DFT results

| crystal | symmetry | case | method | remark | result |
|---|---|---|---|---|---|
| SiC | #186 | Frank partial at the edge of a vacancy-type faulted loop, 4H polytype, Burgers vector 1/4[0001], line along ⟨11-20⟩, fault plane (0001), lowest core structure found, dipole array with cores 16 Å apart | r2SCAN meta-GGA | the same calculation in HSE06 missed its lab check | topmost filled level over both cores, measured from the top of the bulk valence band, at a bulk gap of 2.61 eV 0.57 eV; lowest unoccupied level relative to the bulk VBM (over both cores, bulk band gap 2.61 eV) 1.74 eV |
| Σ43 (761)[-111] symmetric tilt grain boundary in bcc W | - | - | r2SCAN meta-GGA | this method missed its lab check | GB energy 2.185 J m⁻²; excess volume per area, ΔV/A 0.18 Å |
| wurtzite AlN | - | silicon incorporated on the nitrogen sublattice (Si$_\text{N}$), net spin 3 μB at charge +2 and 2 μB at charge +1 | r2SCAN + one-dimensional multiphonon theory with HSE06 coupling | the spin is unsure; such values missed their lab check badly, and real capture can be far faster | hole capture cross section by direct multiphonon emission at 300 K for the defect in charge state +1 2.2e-20 cm² |
| hydrolytic cleavage of the germanium–silicon bond of the SiGe model compound Ge(SiH$_3$)(OH)$_2$-SiH$_3$ facilitated by aqueous NH$_3$ | - | 3 further explicit waters, etchant at 1 mol/L, associative path | ωB97M-V/SMD//B3LYP-D4 | this method missed its lab check | relative electronic energy of the pre-reactive complex (separated reactants set to zero) -50.2 kJ mol⁻¹; electronic energy of the first saddle point (Ge–O bond making with H transfer) relative to the separated-reactant asymptote -17.6 kJ mol⁻¹; electronic energy of the first intermediate (adduct) relative to the separated reactants -18.3 kJ mol⁻¹; electronic energy of IM2 (bond cleaved, new group attached to the centre) with respect to the isolated reactants 41.4 kJ mol⁻¹; electronic energy ΔE of the third TS (transfer of H) measured from the isolated reactants 55.8 kJ mol⁻¹; electronic energy of the product complex relative to the isolated reactants -61.9 kJ mol⁻¹ |
| second intermediate in the aqueous cleavage of the Si-O bond of SiF3-OSi(OH)2F (a cluster model of SiO2) by HF with H3O⁺ | - | 3 further explicit waters, etchant at 1 mol/L, its parts already together, associative path; at this point: adduct | ωB97M-V/SMD//B3LYP-D4 | - | Wiberg bond index of the Si–O bond to the leaving group 0.56; central Si atomic charge (IAO) 1.99 e; leaving-oxygen IAO charge -1.03 e |
| monoclinic ZrO$_2$ | #14 | osmium incorporated on the zirconium sublattice (Os$_\text{Zr}$), net spin 1 μB at charge +3 and 2 μB at charge +2 | r2SCAN meta-GGA | such values missed their lab check | reorganization energy in charge state +3, from the optimized geometry of charge state +2 0.66 eV; electron–phonon coupling strength (Huang–Rhys factor) in charge state +3, from the geometry of charge state +2 14; effective harmonic phonon energy of the q = +3 potential energy curve in the +3/+2 configuration coordinate diagram 36 meV; reorganization energy in charge state +2, from the optimized geometry of charge state +3 0.76 eV; electron–phonon coupling strength (Huang–Rhys factor) in charge state +2, from the geometry of charge state +3 16; effective harmonic phonon energy of the q = +2 potential energy curve in the +3/+2 configuration coordinate diagram 38 meV |
| ZrN | Fm-3m | free-standing 1.19 nm thick (111) film, 9 atomic layers, both faces Zr-terminated, 300 K, current along [10-1], by projection on atomic spheres | r2SCAN meta-GGA | magnetic here, unlike the bulk, perhaps spuriously | proportion of the total ballistic conductance G$_{bal}$ in atomic plane 1 from the top (a plane of zirconium) 23.7 %; proportion of the total ballistic conductance G$_{bal}$ in atomic plane 2 from the top (a plane of nitrogen) 2.9 %; proportion of the total ballistic conductance G$_{bal}$ in atomic plane 3 from the top (a plane of zirconium) 10.3 %; proportion of the total ballistic conductance G$_{bal}$ in atomic plane 4 from the top (a plane of nitrogen) 3.6 %; proportion of the total ballistic conductance G$_{bal}$ in atomic plane 5 from the top (a plane of zirconium) 19.2 % |
| the gas-phase reaction SiMe3(NEt2) + NH3 → SiMe2(NH2)(NEt2) + CH4 | - | - | transition-state theory on r2SCAN-D4//PBE0-D3(BJ) | not checked against measurements; the barrier from the reactants' complex may be much higher | log10 of the rate per molecule in s⁻¹ at a co-reactant partial pressure of 100 Pa and 200 °C -20.9; log10 of the rate per molecule in s⁻¹ at a co-reactant partial pressure of 100 Pa and 300 °C -16.9; log10 of the rate per molecule in s⁻¹ at a co-reactant partial pressure of 100 Pa and 400 °C -14.1 |
| amorphous Si$_3$N$_4$, surface groups: 4.3 NH$_2$/nm² + 4.3 NH/nm² | - | reaction [C2H3O2]* + Ti(NMe2)4 → NMe2* + [C2H3O2]Ti(NMe2)3 (Ti(NMe2)4 = tetrakis(dimethylamido)titanium) at a full inhibitor layer of acetic acid (bound by AcOH + NH2* → C2H3O2* + NH3; 4.3 per nm²), 1.16 nm² cell | ωB97M-V//r2SCAN+rVV10 | not checked against measurements; its edge-sharing tetrahedra may be unusually reactive; one patch of a glass that a learned potential made; the slab has a lower form | apparent activation energy relative to the separated reactants 1.80 eV; activation barrier relative to the adsorbed state 2.79 eV; energy of the adsorbed products relative to the separated reactants 0.36 eV; reaction energy between isolated reactants and isolated products -0.38 eV |
| Ru(0001)-(2×2) with 0.25 ML of O in hcp sites | - | Cl atom (bonded to Si) of intact adsorbed SiH2Cl2, coverage 0.99 per nm² | r2SCAN ΔSCF on r2SCAN+rVV10 geometries | its lab check passed, but had no case like this; at best metastable, as a reacted form is lower; the hole is probably overscreened in this small cell; a charge-transfer final state, so the main line may lie higher | Cl 2p3/2 BE (vs. E$_F$, one-point calibration to experiment) 200.16 eV |
| amorphous WO3 with 4.1 OH per nm² (a model of tungsten's native oxide) | - | reaction O-[C5H13O2Si]* + Ru(EtCp)2 → O-Ru(EtCp)* + [C5H13O2Si]EtCp (Ru(EtCp)2 = bis(ethylcyclopentadienyl)ruthenium) at a full inhibitor layer of trimethoxy(propyl)silane (bound by Si(nPr)(OMe)3 + H* → SiC5H13O2* + CH4O; 2.0 per nm²), 1.46 nm² cell, gas at 10 Pa | transition-state theory on rev-vdW-DF2//r2SCAN+rVV10 | not checked against measurements; a structure isn't fully relaxed; from a constrained structure, not a true saddle; one patch of a glass that a learned potential made; with estimated vibrations | log10 of the first-order rate constant for reaction of the adsorbed species, in s⁻¹, at 250 °C -43.7 |
| SiF$_3$CH$_3$(a) → SiF$_2$CH$_3$(a) + F(a) on the Si-terminated (111) face of NiSi$_2$ | - | - | harmonic transition-state theory on optB88-vdW//rev-vdW-DF2 | the same calculation in rev-vdW-DF2 missed its lab check on barriers | log10(k$_1$/s⁻¹), forward step, T = 200 °C -0.2; log10(k$_1$/s⁻¹), forward step, T = 300 °C 2.0; log10(k$_1$/s⁻¹), forward step, T = 400 °C 3.5; log10(k$_{rev}$/s⁻¹) at 300 °C, per site at unit coverages -1.3; reactive sticking coefficient at 300 °C (log10) -10.7 |
| amorphous InGaZnO$_4$ (a-InGaZnO$_4$) | - | Ga atom (neighbours O at 1.90, 1.90, 1.91 and 1.96 Å; H at 1.90 Å; nearest metal Ga at 3.10 Å; 1.9 Å from the defect) at an O vacancy holding one H (charge +1; as H on metal; the missing O was bonded to 1 In and 2 Ga; nearest metals Ga at 1.9 Å, Ga at 2.1 Å, In at 2.3 Å, Zn at 2.8 Å and Zn at 3.1 Å) | LAK on r2SCAN geometries | such values missed their lab check; a learned potential made the glass; includes a lasting rearrangement of the glass | gallium-71 quadrupolar coupling C_Q 11.9 MHz; η$_Q$ 0.58 |
| gaseous Pt(PF3)4 | - | name: tetrakis(trifluorophosphine)platinum | r2SCAN-D4//ωB97X-D3(BJ) | not checked against measurements | vertical ionization potential 9.47 eV; adiabatic ionization energy 8.43 eV; adiabatic electron affinity 0.86 eV; vertical detachment energy of the anion 3.19 eV |
| single C-for-Ta substitution 4.0 Å under the terminating Al plane of Al$_3$Ta(110) | - | C relaxes off the site | r2SCAN+rVV10 on rescaled rev-vdW-DF2 geometries | the same calculation in rev-vdW-DF2 missed its lab check on pure metals | E$_{sub}$ (C from CH$_4$(g) − 2 H$_2$(g), Ta to Ta(s)) 4.96 eV |
| borophosphosilicate glass with a 3:2:14 molar ratio of boron to phosphorus to silicon (model composition Si$_{28}$B$_6$P$_4$O$_{75}$) | - | one NH3 molecule, at one cell's bottleneck, in a ring of 8 Si, 3 B, 1 P and 12 O atoms, centred 2.08 Å from the nearest atom of the undisturbed glass, closest contact H to O 1.91 Å | r2SCAN on r2SCAN+rVV10 geometries | not checked against measurements; the glass is a bond-switching model; a lower path may be missing; a structure isn't fully relaxed | energy barrier for diffusion along the easiest path through the glass (highest point minus lowest-energy site) 1.55 eV |